Simulation summary

When the (0 1 0) surface of HfZrTiN3 (space group Imm2, No. 44) (thickness t = 6.7 Å) is calculated with LDA, the work function φ is 2.7 eV.

When the (0 0 1) surface of HfTa2C3 (space group Immm, No. 71) (thickness t = 19.2 Å) is calculated with PBEsol, the work function φ is 4.3 eV.